PBEsol gives the (100) surface of BaHCl (P4/nmm) (10.9 Å film) an ionization energy of 4.56 eV.